tetragonal YScN2 (P4/mmm), m/n superlattice, m = 1, n = 1 | PBEsol | calculated band-gap energy: 0.0 eV
Ru2BiSb (P21/c), 2 + 2 superlattice | r2SCAN | calculated band-gap energy: 0.0 eV
monoclinic Mg2Cd2Hg2S4TeSe (Cm), m/n superlattice, m = 2, n = 2 | B1WC | calculated band-gap energy: 1.6 eV
tetragonal NiCu3 (I4/mmm) | LDA | calculated band-gap energy: 0.0 eV; vs measured: Cu0.75Ni0.25 (alloy, Fm-3m): band gap 0 eV (metallic, no gap)